Simulation summary

barium mercury antimonide (Ba₅HgSb₃) [No. 193] by r2SCAN -> V/N 39.8 Å^3/atom
lanthanum zinc antimonide (La₂ZnSb₄) [No. 119] by r2SCAN -> enthalpy of formation -0.93 eV per atom
Zr₂Mo₃Ir intermetallic [No. 194] by the RPA on formation and cohesion (on PBEsol's orbitals) (remark: from hcp Zr) -> formation energy from exact exchange plus RPA correlation (EXX+RPA) -0.35 eV per atom
sodium copper sulfide (NaCuS) [No. 62] by HSE06 -> calculated VBM–CBM gap 2.65 eV
Hf(AsO₄)Cl [No. 129], gap: HSE06, wavelength: 589, thickness: 500 by r2SCAN with independent particles and HSE06's gap -> electronic contribution to the relative permittivity at the independent-particle level 3.16
CaSO₄·2H₂O [No. 15] by DD-r2SCANH -> calculated VBM–CBM gap 10.56 eV
Li₇NS₂ [No. 164] by PBE -> elastic shear modulus 22 GPa, Young's modulus E 56 GPa
manganese molybdenum fluoride (MnMoF₆) [No. 148] by r2SCAN -> theoretical density 3.91 g cm⁻³, formation energy with respect to competing phases -47 meV per atom, atomization energy per atom 4.55 eV per atom
Na₄LiSbO₅ [No. 12] by r2SCAN -> theoretical density 3.74 g cm⁻³, formation energy with respect to competing phases 22 meV per atom, atomization energy per atom 3.82 eV per atom
cesium lanthanum fluoride (CsLaF₄) [No. 123] by r2SCAN+rVV10 -> V/N 19.4 Å^3/atom
thorium zirconium hydride (Th₂ZrH₆) [No. 139] by r2SCAN+rVV10 -> theoretical density 8.72 g cm⁻³, formation energy with respect to competing phases 32 meV per atom, atomization energy per atom 4.22 eV per atom, electronic density of states at the Fermi level N(EF) 0.28 per eV per atom
cesium cobalt oxide (Cs₂CoO₃) [No. 63] by r2SCAN+U -> enthalpy of formation -1.38 eV per atom
KMnWF6 [P4mm] by r2SCAN+U -> theoretical density 4.41 g cm⁻³
copper nickel oxide (CuNiO₂) [No. 12] by r2SCAN -> theoretical density 6.72 g cm⁻³, formation energy with respect to competing phases 16 meV per atom, atomization energy per atom 4.51 eV per atom
niobium chloride (NbCl₅) [No. 2] by r2SCAN -> calculated VBM–CBM gap 2.58 eV [measured: NbCl5 (C2/m): band gap 2.7 eV]
Ag₂S₄O₁₃ [No. 5] by r2SCAN+rVV10 -> enthalpy of formation -1.09 eV per atom